BaScSnF in P4/nmm was studied in vdW-DF3-opt2, where its theoretical direct band gap equals 0.342 eV.